Computed values

PBEsol ΔSCF on r2SCAN+rVV10 geometries run on clean monoclinic HfO2(001) surface, F atom (in F5W; bonded to W, and to Hf of the surface; F-W 2.12 Å, F-surface Hf 2.10 Å) of reacted WF6 (split into F5OW (with O from the slab, on Hf) and F (on Hf)), coverage 0.95 × 10¹⁴ cm⁻² (remark: not checked against measurements; the surface is metastable, as it has a lower form; other products may be lower) finished: core-level F 1s binding-energy shift (relative to F bonded to W in gaseous WF6) = -1.80 eV
HSE06 ΔSCF on r2SCAN+rVV10 geometries run on amorphous SiO2 with 4.1 Si-CH3 per nm², F atom (in C4F5; bonded to C; F-C 1.30 Å) of reacted hexafluorobutadiene (split into C5H3F5 (with CH3 from the slab, with no bond to the surface) and F (on Si)), coverage 0.69 per nm² (remark: not checked against measurements; one small patch, and a learned potential made the glass; other products may be lower) finished: core-level F 1s binding-energy shift (relative to F bonded to C in gaseous C4F6, 1.35 Å from its heavy neighbour) = -0.11 eV
HSE06 ΔSCF on r2SCAN+rVV10 geometries run on clean α-Al2O3(0001), F atom (bonded to C, and to Al of the surface) of intact adsorbed CHF3, coverage 0.73 × 10¹⁴ cm⁻² (remark: not checked against measurements) finished: core-level F 1s binding-energy shift (relative to F bonded to C in gaseous CHF3) = -0.45 eV